Simulation summary

Task: estimate the DFT (LDA) result for rutile TiO2 with 4 Ta for Ti and 1 Ti vacancy in 16 formula units (lowest arrangement found, stress-free, space group F222, the ideal rutile cell's axes a ≤ b) (remark: the same calculation in PBEsol on the r2SCAN+rVV10 structure missed its lab check; the rutile cell can't hold a distortion that may lower it).
Answer: high-frequency dielectric constant along a 6.72, ε^∞_bb 6.72 and clamped-ion dielectric constant in the c direction 7.60

Q: What does scalar-relativistic Hartree-Fock give for a single gas-phase pair of neutral Li and K atoms (state: lowest found, energy reference: free atoms) (remark: not checked against measurements)?
A: The interaction energy at a separation of 0.6 Å is 119.7 eV, the interaction energy at a separation of 0.7 Å is 81.18 eV, the interaction energy at a separation of 0.8 Å is 57.18 eV, the interaction energy at a separation of 0.9 Å is 40.37 eV, the interaction energy at a separation of 1 Å is 28.25 eV and the interaction energy at a separation of 1.1 Å is 19.73 eV.

Q: What does RPBE//r2SCAN+rVV10 give for the etch step (*Si)SiF3 + *Si-F → *Si-*Si + SiF4(g) (SiF4 leaving, with a neighbour's F; once the site has reacted with 2 F2) on F-terminated Si(110) (one F per surface Si atom) (1.25 nm² supercell) (remark: not checked against measurements; may include the relief of strain in an etched pit)?
A: The reaction energy (to the adsorbed products, before desorption) is -2.16 eV.

Q: What does r2SCAN+rVV10 give for NF3 adsorbed on α-cristobalite SiO2(101) with 2.4 OSiMe3 and 2.4 OH per nm² (coverage 0.61 per nm², intact) (remark: not checked against measurements; one of several forms of this termination; at best metastable, as a reacted form is lower in r2SCAN+rVV10)?
A: The E_ads (negative for stable adsorption) is -0.31 eV.

Task: estimate the DFT (r2SCAN) result for an O atom (bonded to 1 In and 2 Ga; 3.93 Å from the defect) at an O vacancy (charge 0; the missing O was bonded to 1 In, 1 Ga and 1 Zn; nearest metals Ga at 1.5 Å, In at 1.9 Å, Zn at 2.5 Å, Ga at 3.4 Å and Zn at 3.5 Å) in a-InGaZnO (In:Ga:Zn = 2:1:1) (remark: such values missed their lab check; a learned potential made the glass).
Answer: C_Q(¹⁷O) 5.08 MHz and EFG asymmetry parameter η 0.21

Task: estimate the PBE0-D3(BJ)//ωB97X-D3(BJ) result for the gas-phase DEA pathway from BF3(NH3) to F plus a BF2(NH3)⁻ ion consisting of weakly bound subunits (remark: not checked against measurements).
Answer: minimum energy thermochemically required for the reaction at 0 K 6.68 eV

Q: What does LAK on r2SCAN geometries give for an O atom (bonded to 4 Zn; 3.36 Å from the defect) at an O vacancy holding two H (charge 0; as two H on metals; the missing O was bonded to 4 Zn; nearest metals Zn at 1.9 Å, Zn at 2.0 Å, Zn at 2.1 Å, Zn at 2.1 Å and Zn at 3.7 Å) in a-InGaZnO (In:Ga:Zn = 1:1:4) (remark: such values missed their lab check; a learned potential made the glass; includes a lasting rearrangement of the glass)?
A: The C_Q(¹⁷O) is 2.98 MHz.

Q: What does CCSD(T)//ωB97X-D3(BJ) give for gaseous AgCl(N2) (name: chloro(dinitrogen)silver) (remark: not checked against measurements)?
A: The VIE is 9.82 eV, the IP_ad is 9.76 eV, the electron affinity (adiabatic, anion in loosely held pieces) is 1.07 eV and the vertical detachment energy of the anion (weakly bound fragments) is 1.73 eV.

Q: What does transition-state theory on PBE0-D3(BJ) give for the gas-phase reaction Ta(NtBu)(NMe2)3 → Ta(NtBu)H(NMe2)2 + MeN=CH2 (remark: not checked against measurements; the saddle lies below the separated products)?
A: The log10 of the HPL rate constant k∞ in s⁻¹ at 200 °C is -8.4, the log10 of the HPL rate constant k∞ in s⁻¹ at 300 °C is -4.6 and the log10 of the HPL rate constant k∞ in s⁻¹ at 400 °C is -1.9.

Q: What does rev-vdW-DF2 on r2SCAN+rVV10 geometries give for one K atom on a free-standing pristine MoS2 monolayer with the trigonal prismatic 1H structure (remark: not checked against measurements)?
A: The barrier to cross the sheet from its landing position is 10.35 eV.

Task: estimate the ωB97X-D3(BJ) result for gaseous SnMeBr⁻ (doublet, anion of: bromo(methyl)tin).
Answer: charge on the Sn atom from Hirshfeld population analysis (HPA) -0.24 e, Hirshfeld partial charge on the methyl (Me) ligand -0.32 e, charge on the Br atom from Hirshfeld population analysis (HPA) -0.45 e, Hirshfeld spin on Sn 0.88, sum of Hirshfeld atomic spin populations over the methyl ligand 0.07 and Hirshfeld spin on Br 0.06

Task: estimate the PBEsol (partly with r2SCAN force constants) + T-matrix and Boltzmann transport result for Pt on Si's site in 4H-SiC [P63mc] (4H polytype, hexagonal (h) Si site, charge +2, no free-carrier scattering, averaged over directions) (remark: the same calculation in r2SCAN missed its lab check on dopants that give free carriers; the defect's scattering is probably a little low; rough, as it's largely extrapolated to long waves; from a small supercell, whose images affect the defect strongly).
Answer: k_L (300 K, defect conc. 1e21 cm⁻³) 34.1 W m-1 K-1

Task: estimate the transition-state theory on r2SCAN+rVV10 (no better than guessing on published processes) result for the initial uptake of tetrakis(dimethylamido)hafnium after the inhibitor (dimethylamino)trimethylsilane (100 Pa; a full layer wherever it stays) on bare W(110) vs. methylated amorphous SiO2 standing in for SiOCH, σ(Si-CH3) = 2.8 nm⁻², σ(OH) = 1.4 nm⁻² (precursor partial pressure 10 Pa) (remark: this method missed its lab check on sticking probabilities; first steps on ideal surfaces, not a film's selectivity; one patch of a glass that a learned potential made; the slab may have a lower form; this approach missed its lab check on selectivity; uptake on SiOCH is rough; uptake on W(110) may be too high).
Answer: log10 of the uptake rate ratio of W(110) to SiOCH at 150 °C -3.9, log10 of the uptake rate ratio of W(110) to SiOCH at 250 °C -3.4 and log10 of the uptake rate ratio of W(110) to SiOCH at 350 °C -3.1

Task: estimate the RPBE + defect scattering theory result for off-center C on Cu's site in Cu2Al3 [P-3m1] (remark: not checked against measurements; may depend on the cell's size).
Answer: isotropic average of the dilute-limit defect resistivity per at.% 28.1 μΩ cm per at.%

Task: estimate the PW6B95-D3(BJ)//ωB97X-D3(BJ) result for the gas-phase reaction HfCl4 + Si(NH2)(OSiH3)3 → Hf(NH2)Cl3 + SiCl(OSiH3)3 (second reactant: a molecular model of an amino group on oxide; surface modeled: silicon oxynitride) (remark: not checked against measurements; the saddle lies below the separated products; another of the model's groups binds in the highest saddle, which may lie too low).
Answer: enthalpy of activation at 298 K (singlet pathway, from separated reactants) -12.0 kJ mol⁻¹

Q: What does DFT (r2SCAN) give for a Zn atom (bonded to 5 O; 3.29 Å from the defect) at interstitial H (charge -1; as H on metal; nearest metals Zn at 1.6 Å, In at 2.0 Å, Zn at 2.3 Å, Zn at 2.8 Å and In at 3.3 Å) in amorphous indium zinc oxide with an atomic In:Zn ratio of 1:2 (remark: not checked against measurements; a learned potential made the glass; usually not the lowest form at this charge; without the cell's charged background, about 0.2 eV higher per unit of positive charge; with the core hole its sign may differ)?
A: The initial-state Zn 1s binding energy relative to the average for zinc in the defect-free film is -0.67 eV and the initial-state ΔBE(Zn 1s) vs. the same atom without the defect is 0.04 eV.

Task: estimate the transition-state theory on r2SCAN+rVV10 result for the reaction HfCp(NMe2)3 → C11H22HfN3* + H* (by C-H scission; HfCp(NMe2)3 = (cyclopentadienyl)tris(dimethylamido)hafnium) at a full inhibitor layer of hexafluoroacetylacetone (enol) (bound by Hhfac → C5HO2F6* + ½ H2; 2.0 per nm²) on bare W(110) slab (1.48 nm² slab cell, gas phase at 10 Pa) (remark: not checked against measurements; with estimated vibrations).
Answer: activation energy of the reaction from the adsorbed state, from the local Arrhenius slope at 250 °C 0.30 eV, log10(A / s⁻¹) for the reaction from the adsorbed state at 250 °C 8.2, log10 of the forward rate constant from the adsorbed state (s⁻¹) at 250 °C 5.3 and log10 γ (γ = reaction probability per collision) at 250 °C -4.6

Task: estimate the B2GP-PLYP-D3(BJ)//ωB97X-D3(BJ) result for the gas-phase dissociative ionization e⁻ + SeH(SiMe3) → SeH + SiMe3⁺ + 2 e⁻ (remark: not checked against measurements).
Answer: minimum energy thermochemically required for the reaction at 0 K 9.67 eV

Q: What does transition-state theory on r2SCAN+rVV10 give for the reaction Mo(CO)6 → Mo(CO)5* + CO on AlN(0001), with NH2 on three in four of the top Al atoms and NH3 on the rest (1.00 nm² cell, gas at 10 Pa) (remark: this method missed its lab check on sticking probabilities; the polar slab has an unscreened field)?
A: The log10(r_net / s⁻¹) per site at 150 °C, competing reactions neglected is -11.7, the log10(r_net / s⁻¹) per site at 250 °C, competing reactions neglected is -9.4, the log10(r_net / s⁻¹) per site at 350 °C, competing reactions neglected is -7.8 and the log10(r_net / s⁻¹) per site at 450 °C, competing reactions neglected is -6.6.

Task: estimate the LAK ΔSCF on r2SCAN geometries result for an O atom (of a hydroxyl; neighbours In at 2.20 Å (which has 4 O), In at 2.25 Å (5 O), In at 2.34 Å (6 O); H at 0.972 Å; 0.97 Å from the defect) at interstitial H (charge +1; as a hydroxyl; nearest metals In at 2.5 Å, In at 2.6 Å, In at 2.7 Å, Zn at 2.9 Å and Ga at 3.2 Å) in amorphous InGaZnO4 of low density (4.75 g/cm³) (remark: a learned potential made the glass; without the cell's charged background, about 0.2 eV higher per unit of positive charge).
Answer: O 1s XPS binding energy shift vs. the mean over O atoms in the defect-free film 2.38 eV

Q: What does r2SCAN with spin–orbit coupling give for CaPdPb [P-62m, No. 189] (DFT-r2SCAN optimised crystal structure)?
A: The ρ₀λ product along a (constant mean free path approximation) is 26.7 ×10⁻¹⁶ Ω m², the resistivity–mean free path product for transport along c, constant-λ approximation is 24.6 ×10⁻¹⁶ Ω m² and the ρ·λ (constant-MFP model, with ρ taken as 3/Tr σ) is 26.0 ×10⁻¹⁶ Ω m².

Task: estimate the LAK on r2SCAN geometries result for an O atom (neighbours Zn at 2.02 Å (which has 5 O), In at 2.15 Å (6 O), In at 2.22 Å (6 O), In at 2.22 Å (6 O); 2.43 Å from the defect) at interstitial H (charge 0; as H on metal; nearest metals Zn at 1.7 Å, In at 2.7 Å, In at 2.9 Å, Zn at 2.9 Å and In at 3.5 Å) in a-InGaZnO (In:Ga:Zn = 5:1:3) (remark: a learned potential made the glass; the structure isn't a minimum in HSE06; this form is never the stable one in HSE06).
Answer: s-projected atomic spin population (PAW sphere) 0.006 electrons and p spin population ρ_p inside the atom's PAW sphere 0.103 electrons

Task: estimate the r2SCAN-D4/SMD//B3LYP-D4 result for the Ge(SiH3)(OH)2-SiH3 + CH3C(O)OOH reaction in water (Ge-Si bond oxidation, cluster model of SiGe) (with 3 more explicit water molecules and 1 mol dm⁻³ etchant, oxidation in more than one step, not the most favourable route found) (remark: this method missed its lab check; ωB97M-V's barriers for Ge and SiGe are far above those from measured etch rates).
Answer: activation free energy at 25 °C (largest rise from the reactants or any earlier minimum) 67.0 kJ mol⁻¹

Q: What does CCSD(T)//ωB97X-D3(BJ) give for the gas-phase dissociation RuH2 → RuH + H (remark: not checked against measurements)?
A: The bond dissociation energy D_0 is 2.62 eV.